Calculations on Y at the Sn position in rutile SnO2 [P42/mnm, tetragonal] (charge +1, spin 1, about C2v symmetry, nucleus: Sn with 6 O at 1.99 to 2.16 Å, 2.16 Å from the atom with the most spin, mean of 2 alike) with hybrid DFT (HSE06) (remark: the isotropic part lacks core polarization) yield an isotropic ¹¹⁹Sn hyperfine coupling constant A_iso of 56.9 MHz and a ¹¹⁹Sn dipolar hyperfine coupling T (A∥ = a_iso + 2T) of 2.80 MHz.
Calculations on the polar Pca2₁ phase of ZrO2 with 6.25 cat.% Y and H on 3.12% of anion sites (σ = 0, single SQS configuration, Zr30Y2O62H2) with hybrid DFT (HSE06) (remark: not checked against measurements) yield a K_VRH of 203 GPa and a G_H of 103 GPa.
With PBEsol on HSE06 geometries, we obtain for Be on Si's site next to interstitial F in 4H-SiC [P63mc] (4H polytype, charge 0, spin 1/2, on the hexagonal site of Si, about Cs symmetry, nucleus: F with 1 C at 1.48 Å and 1 Be at 1.52 Å, part of the defect, 2.29 Å from the atom with the most spin) (remark: in a test radical the isotropic part was over 25% off the all-electron value) a ¹⁹F isotropic hyperfine interaction A_iso of 425 MHz and an anisotropic ¹⁹F hyperfine constant b (A∥ = a + 2b) of 34.1 MHz.
Calculations on the band of the scissor of NH2 bonded to Ga (one mode per cell) at the reacting site after the step N-H* + SiMe3(NMe2) → N-SiMe3* + HNMe2 on GaN(10-10), with one NH2 on each top Ga and one H on each top N (1.0 nm² cell) with DFT-PBEsol (remark: another conformer than in r2SCAN+rVV10; the product may have lower forms) yield a harm. freq. of 1510 cm⁻¹.
Calculations on initially bare Si(111), with adatoms and rest atoms (2×2), after adsorbing 11.7 Cl per nm² (1.53 nm² cell) with rev-vdW-DF2//r2SCAN+rVV10 (remark: a rebuilt layer, which a real surface needn't reach; r2SCAN+rVV10 missed its lab check on level shifts) yield a ΔE_vac vs. the unmodified surface (referenced to the potential deep in the slab) of 1.06 eV.
With r2SCAN+rVV10, we obtain for the etch step (*O)3Si(OH) + HF(g) + H2O(g) → (*O)3SiF + H2O(g) + H2O(g) (HF replacing OH, with H2O as the proton's relay) on a-SiO2 (1.4 free OH nm⁻²) (at the Si atom initially coordinated to four O atoms at 1.62, 1.63, 1.65 and 1.66 Å, breaking the 1.62 Å bond, 1.45 nm² supercell) (remark: one patch of a glass that a learned potential made; one site of one small amorphous model; the surface is metastable, as it has a lower form) a zero-point energy correction to the barrier relative to the adsorbed reactant of -0.01 eV, a ZPE(TS) − ZPE(separated reactants) of 0.19 eV, a zero-point energy correction to the co-adsorption energy of the two reactant molecules of 0.20 eV and a change in zero-point energy from isolated reactants to isolated products of 0.02 eV.
Calculations on an ordered monolayer of the carboxylic acid C19H38O2 (R-COOH → RCOO* + H*, R = octadecyl, H* on a surface anion) on bare hex-La2O3(0001) (surface density 4.99 molecules per nm², 2 in each cell) with r2SCAN+rVV10 on rev-vdW-DF2 geometries (remark: not checked against measurements; includes a rearrangement of the surface) yield a reaction energy per molecule relative to the uncoated surface and gas-phase molecules (negative = favorable) of -3.19 eV.
With r2SCAN on r2SCAN+rVV10 geometries, we obtain for a surface N atom (bonded to 2 H and Al, and to Si of the adsorbate; 0.1 Å above the adsorbate-free surface's top heavy atom) beside the adsorbed product of the step N-H* + SiCl4 → N-SiCl3* + HCl on AlN(10-10) with coadsorbed NH2 and H, one on each first-layer Al and N atom, respectively (coverage = 1.08/nm2) (remark: the product may have lower forms) a ground-state partial charge on N from Bader analysis of -1.67 e and a QTAIM charge of N in the presence of the core hole, including the hole's charge of -1.47 e.